At the r2SCAN+rVV10 level, amorphous Te57Ge43 (remark: a learned potential made the glass; this method failed its lab check; its conductivities tend to be low) shows a Allen-Feldman thermal conductivity at 300 K of 0.153 W/(m K) and a thermal diffusivity at 300 K of 0.120 mm²/s.

At the r2SCAN+rVV10 level, amorphous B55C28N17 (2.530 g/cc) (remark: a learned potential made the glass; this method failed its lab check; its conductivities tend to be low) shows a Allen-Feldman thermal conductivity at 300 K of 1.87 W/(m K) and a thermal diffusivity at 300 K of 0.809 mm²/s.

According to r2SCAN+rVV10, amorphous ZrO2–TiO2–BaO (50 mol% ZrO2, 40 mol% TiO2, 10 mol% BaO) (remark: a learned potential made the glass; this method failed its lab check; its conductivities tend to be low) has a Allen-Feldman thermal conductivity at 300 K of 0.936 W/(m K) and a thermal diffusivity at 300 K of 0.387 mm²/s.

At the r2SCAN+rVV10 level, amorphous LiNbO3 (remark: a learned potential made the glass; this method failed its lab check; its conductivities tend to be low) shows a Allen-Feldman thermal conductivity at 300 K of 0.814 W/(m K) and a thermal diffusivity at 300 K of 0.336 mm²/s.

According to r2SCAN+rVV10, amorphous Se81Si14Ge5 (remark: a learned potential made the glass; this method failed its lab check; its conductivities tend to be low) has a Allen-Feldman thermal conductivity at 300 K of 0.124 W/(m K) and a thermal diffusivity at 300 K of 0.100 mm²/s.

At the r2SCAN+rVV10 level, amorphous H11N19Si70 (2.304 g/cc) (remark: a learned potential made the glass; this method failed its lab check; its conductivities tend to be low) shows a Allen-Feldman thermal conductivity at 300 K of 0.707 W/(m K) and a thermal diffusivity at 300 K of 0.405 mm²/s.

According to r2SCAN+rVV10, amorphous Ge50S27Te23 (remark: a learned potential made the glass; this method failed its lab check; its conductivities tend to be low) has a Allen-Feldman thermal conductivity at 300 K of 0.194 W/(m K) and a thermal diffusivity at 300 K of 0.133 mm²/s.

According to r2SCAN+rVV10, amorphous Ge40S33Te27 (remark: a learned potential made the glass; this method failed its lab check; its conductivities tend to be low) has a Allen-Feldman thermal conductivity at 300 K of 0.161 W/(m K) and a thermal diffusivity at 300 K of 0.120 mm²/s.

According to r2SCAN+rVV10, amorphous HfO2-BaO (molar ratio 85:15) (remark: a learned potential made the glass; this method failed its lab check; its conductivities tend to be low) has a Allen-Feldman thermal conductivity at 300 K of 0.710 W/(m K) and a thermal diffusivity at 300 K of 0.303 mm²/s.

At the r2SCAN+rVV10 level, amorphous SiO2–Al2O3–ZrO2 (75.1 mol% SiO2, 10.5 mol% Al2O3, 14.4 mol% ZrO2) (remark: a learned potential made the glass; the cells have voids; this method failed its lab check; its conductivities tend to be low) shows a Allen-Feldman thermal conductivity at 300 K of 0.827 W/(m K) and a thermal diffusivity at 300 K of 0.456 mm²/s.

According to r2SCAN+rVV10, amorphous Si72Ca28 oxynitride with 17% N (remark: a learned potential made the glass; this method failed its lab check; its conductivities tend to be low) has a Allen-Feldman thermal conductivity at 300 K of 0.903 W/(m K) and a thermal diffusivity at 300 K of 0.470 mm²/s.

According to r2SCAN+rVV10, amorphous ZrO2–HfO2–Lu2O3–TiO2 (54.3 mol% ZrO2, 30.9 mol% HfO2, 6.4 mol% Lu2O3, 8.5 mol% TiO2) (remark: a learned potential made the glass; this method failed its lab check; its conductivities tend to be low) has a Allen-Feldman thermal conductivity at 300 K of 0.907 W/(m K) and a thermal diffusivity at 300 K of 0.358 mm²/s.